First-principles data

Formula	Space group	Functional	Result
Mg2PdAu6	C2/m	r2SCAN	rigidity modulus 33.0 GPa; elastic modulus 91.3 GPa; Poisson coefficient 0.38; density 14.5 g/cc; bulk modulus −V(∂P/∂V) 130 GPa; universal anisotropy 0.87
Y6CoBi2	P-62m, hexagonal	r²SCAN+rVV10	bare plasma frequency ωpl 1.89 eV; r.m.s. Fermi speed 2.64 ×10⁵ m/s; product of resistivity and mean free path 40.4 ×10⁻¹⁶ Ω m²; lowest plasma frequency ωp 1.35 eV; ħω_p (max) 2.65 eV; ρλ product along the best axis 21.9 ×10⁻¹⁶ Ω m²